Crystal, Method, Remark, Result
"junction between In₀.₃₇₅Al₀.₅₆₂₅Ga₀.₀₆₂₅P and InₓGa₁₋ₓAs (x = 0.3125), strained to GaAs (001)", HSE06+SOC, -, ΔEc (In₀.₃₁₂₅Ga₀.₆₈₇₅As relative to In₀.₃₇₅Al₀.₅₆₂₅Ga₀.₀₆₂₅P) -0.365 eV; ΔEv (In₀.₃₇₅Al₀.₅₆₂₅Ga₀.₀₆₂₅P relative to In₀.₃₁₂₅Ga₀.₆₈₇₅As) -0.890 eV; theoretical band gap of In₀.₃₇₅Al₀.₅₆₂₅Ga₀.₀₆₂₅P 2.133 eV; theoretical band gap of In₀.₃₁₂₅Ga₀.₆₈₇₅As 0.878 eV
ScAl₃ (100)/NaN₃ (011̄2), r2SCAN+rVV10, this method failed a lab check: work of separation, work of separation 0.57 J/m^2